Within r²SCAN+rVV10, a surface Ga atom (bonded to 3 O, and to C of the adsorbate; 1.5 Å below the adsorbate-free surface's top heavy atom) beside reacted GaMe3 (split into C2H6Ga (on O) and CH3 (on Ga)) on bare a-InGaZnO4 surface (coverage 0.86 per nm²) (remark: one small patch, and a learned potential made the glass; other products may be lower) is found to have a smallest bond length d(Ga–O) of 1.84 Å, a largest bonded Ga–O distance of 1.92 Å and a Ga–C bond length to the adsorbate of 1.96 Å.
A surface Ga atom (bonded to 3 O; 0.4 Å below the surface's top heavy atom; one of 4 alike) of bare β-Ga2O3(010) was studied in r²SCAN+rVV10 (remark: the surface is metastable, as it has a lower form), where its smallest bond length d(Ga–O) equals 1.73 Å and its largest bonded Ga–O distance equals 1.83 Å.